[r²SCAN ΔSCF on r²SCAN+rVV10 geometries] a-SiO2 (4.1 OH/nm²), surface O atom (bonded to Si, and to Mo of the adsorbate; accepting an H bond from O; 0.6 Å below the adsorbate-free surface's top heavy atom) beside the adsorbed product of the step O-H* + O-Mo(NtBu)2(NMe2)* → (O)2Mo(NtBu)2* + HNMe2 (earlier: Mo(NtBu)2(NMe2)2 binds at O-H and loses NMe2 as HNMe2), coverage 0.69 × 10¹⁴ cm⁻² (remark: its lab check passed, but had no case like this; one small patch, and a learned potential made the glass; the surface is metastable, as it has a lower form; the product may have lower forms): O 1s BE (vs. E_vac of the adsorbate-free surface, one-point calibration to experiment) = 537.25 eV, O 1s relative binding energy (substrate line set to zero) = -0.96 eV, initial-state contribution to the substrate-referenced oxygen 1s binding-energy shift = -0.09 eV, screening component of the substrate-referenced oxygen 1s binding-energy shift = -0.87 eV